Calculated properties

| formula | space group | system | method | near-Fermi-level density of states (DOS, window half-width ≈ 0.4 eV) [states/eV per atom] |
|---|---|---|---|---|
| K8Na3Tl13 | R-3m | Sr substituting for K (12-fold site), 1 in 8 | r²SCAN | 0.237 |